| formula | symmetry | system | functional | remark | result |
|---|---|---|---|---|---|
| Hf₃S₄Te₂ | No. 156 | neutral vacant Hf site (site 2 of 3), 36-atom cell, from the pure elements | rev-vdW-DF2 | doubtful: it includes the strain energy of another functional's geometry | formation energy 7.6 eV |
| Cd₅S₂SeTe₂ | No. 8 | - | GW (G₀W₀@r2SCAN) | - | computed widest gap near the Fermi level 1.135 eV; computed gap between filled and empty levels 1.135 eV |
| Ti2Te | I4/mmm | (001) surface, 13.1 Å film | r2SCAN | - | density of states within about 0.2 eV of the Fermi level 1.116 states/eV per atom |
| AgRh₃Sr₂Sb₄ | No. 115 | Ru dopant on a Rh site (4-fold site), 16.7% Ru | r2SCAN | - | density of states within about 0.4 eV of the Fermi level 0.533 states/eV per atom; spin polarisation near the Fermi level -2.18 %; largest spin moment on one atom 1.023 μB |
| Pd₂CaSb | No. 62 | (1 1 0) face, 7.8 Å film | r2SCAN | - | surface energy 0.9 J/m2 |
| Rh₃Mg₂Si | No. 65 | neutral vacant Mg site (next to 6 Mg and 8 Rh), 36-atom cell | r2SCAN | - | mean outward shift of the defect site's first shell of neighbours -0.013 Å; largest shift of a host atom 0.075 Å |
| Al₂Cu₂TeSeS₂ | No. 1 | - | HSE12 | doubtful: it includes the strain energy of another functional's geometry | energy of mixing from CuAlSeS and CuAlTeS in the P-4 structure 6.508 meV/atom |
| BaFe2Si2 | I4/mmm | (100) surface, 8.1 Å film | HSE06 | - | magnetic moment 1.0 μB/atom |